Calculated properties

At the LDA+U level, CaMnO3 in Pm-3m (at 5 GPa) shows a largest local spin magnetic moment μ_spin of 2.847 μB. Experiment gives CaMnO3 (orthorhombic perovskite, Pnma) at ambient pressure an ordered moment of 2.75 μB (for Mn). At the WC level, Bi2AlFeO6 in R3 (+1.5% uniaxial strain along [0001]) (remark: not the ground state) shows a largest local spin magnetic moment μ_spin of 3.704 μB, an E_strained − E_unstrained of 1.423 meV/atom and a σ_uniaxial (tensile > 0) of 2.464 GPa. At the DFT (r2SCAN) level, 6H-Ba3Ru2FeO9 shows a largest local spin magnetic moment μ_spin of 4.030 μB. At the DFT-PBE level, antiperovskite MgCCo3 shows a largest local spin magnetic moment μ_spin of 0.394 μB.